Computed values

[r²SCAN] Mg3CuZn2 (Cmmm): density ρ = 4.47 g/cc
[r²SCAN] L12 Ni3Pt (Pm-3m, no. 221): density ρ = 13 g/cc